crystal & system & method & remark & absolute IR intensity A per cell (E ∥ surface, both directions summed) [km/mol] \\
\hline
amorphous SiO2 with 2.1 OSiMe3 and 2.1 OH per nm² & band of the O-H stretch of hydrogen-bonded OH bonded to Si (one mode per cell), 1.5 nm² cell & GGA-PBEsol & not checked against measurements; one small patch, and a learned potential made the glass; rough, from few k-points & 2100 \\